Simulation summary

With r²SCAN, we obtain for the (113) surface plane of CaYHf8C3N7 in P2/m, monoclinic an Ead (intact NH3, r2SCAN) of -0.91 eV.

With HSEsol, we obtain for GaAl3O6 in Cm a volume per atom of 9.4 Å3/atom.

Calculations on the (0001) surface plane of TaPt9Ga2 in P-3m1, trigonal with the study of adsorption in HSE06+D4 (starting from r2SCAN's structures) yield a ΔE_ads of H (HSE06-D4) of -0.99 eV, a ΔE_ads of S (HSE06-D4) of -1.84 eV and a HSE06-D4 adsorption energy of H relative to that of S of 0.85 eV.

Calculations on ZrAl4C4 in P-3m1 with HSE yield a formation energy from the elements of -0.35 eV/atom.

With r2SCAN+rVV10, we obtain for the (0001) surface plane of W2Sb2O11 in R32, rhombohedral a semilocal ionization energy of 9.32 eV and an EA (semi-local DFT) of 5.67 eV.

With r2SCAN+rVV10, we obtain for KSe4S5 in P-1 a theoretical smallest direct gap of 1.26 eV.

With r²SCAN, we obtain for the (101) surface plane of La5Tl3 in I4/mcm, tetragonal (remark: on (101), next to La) a dissociative adsorption barrier of gas-phase CH4 (r2SCAN) of 0.68 eV, a r2SCAN CH4* dissociation barrier of 0.87 eV, a transition-state (TS) energy for CH4 splitting at the r2SCAN level of 0.68 eV and a r2SCAN dissociative adsorption energy of CH4 (adjacent fragments) of -0.71 eV.

With r²SCAN, we obtain for ErCuW2O8 in P2/c a volume per atom of 12.0 Å3/atom.

Calculations on LaCuGe in P-6m2, hexagonal with r²SCAN yield an average formation energy E_f for a vacancy set of 1.97 eV.

With r²SCAN, we obtain for CsPaO3 in P63/mmc, hexagonal a theoretical smallest direct gap of 3.40 eV.

Calculations on LiCuP2N4 in I-4 with r²SCAN yield a ρ of 4.16 g/cm3, a formation energy with respect to competing phases of 11 meV per atom and an energy of cohesion of 4.54 eV/atom.

Calculations on Cr3Sb5O16 in C2/c, monoclinic with r2SCAN+U yield a volume per atom of 11.4 Å3/atom.

Calculations on Mg2PtO4 in Cm, monoclinic with r²SCAN yield a total magnetic moment per atom of 0.00 μB/atom.

With r²SCAN, we obtain for Zn2AuAlTe4 in I-42m a bulk modulus B of 52 GPa.

With r²SCAN, we obtain for the (113) surface of Lu16O23 in P1 a surface energy σ of 1.14 J m-2.

With r²SCAN, we obtain for CsSc2Zr14Ga4Si10Sb2 in Cmmm, orthorhombic a formation energy from the elements of -0.88 eV/atom.